Calculated properties

ωB97X-D3(BJ) predicts that the gas-phase reaction Hf(MeCp)2(CH3)2 + cyclo[OSiH2OSiH2] → Hf(OSiH2OSiH2(cyclo[C(CH3)CHCHCHCH]))(MeCp)(CH3)2 (second reactant: a molecular model of a siloxane ring of two Si; surface modeled: silica) has a Hf–C distance in the product (broken bond) of 4.16 Å, a Mayer bond index for the cleaved Hf-C bond in the product of 0.02, a length of the newly formed Hf–O bond in the product of 1.96 Å, a Mayer bond order of the new Hf-O bond in the product of 0.94, a length of the newly formed Si–C bond in the product of 1.90 Å and a Mayer bond order of the new Si-C bond in the product of 0.86.
ωB97X-D3(BJ) predicts that an intermediate of the gas-phase reaction Hf(CH3)2Cp2 + Si(OH)3(Si(OH)3) → Hf(Si(OH)3)(CH3)Cp2 + Si(OH)3(CH3) (singlet, whose only reacting bonds are the old Si-Si and the new Si-C; second reactant: a molecular model of an oxygen vacancy, which is an Si-Si bond; surface modeled: silica) has a r(Hf–C) of the scissile bond of 4.36 Å, a MBO of the Hf–C bond that breaks in the reaction of 0.00, a length of the Si-Si bond cleaved in the reaction of 2.32 Å, a Mayer bond order of the silicon–silicon bond that breaks during the reaction of 0.91, a Hf-Si bond distance (bond that forms during the reaction) of 4.64 Å and a Hf-Si Mayer bond order (bond formed by the reaction) of 0.00.